Simulation summary

At the PET-OMat-S+D3(BJ) (machine-learned potential) level, AlGaMgS<sub>2</sub>SeTe (P1) (+0.8% biaxial strain in the (001) plane) shows an energy relative to the unstrained cell of 0.343 meV/atom and a mean in-plane stress, positive in tension of 0.288 GPa.